Calculated properties

Li3LaAs2 (P-3m1) by PBEsol+U -> calculated E_gap 0.41 eV
Rb2PdF5 (P4/mmm), +1.2% biaxial strain in the (100) plane by DFT (PBEsol) -> calculated E_gap 0.00 eV
monoclinic HgZn3S2Se2 (Pm, #6), under uniaxial strain of +2% in the [100] direction by HSE06 hybrid DFT -> calculated E_gap 1.73 eV
cubic Ru2Si (Fm-3m, #225), at 12 GPa by DFT-LDA -> calculated E_gap 0.00 eV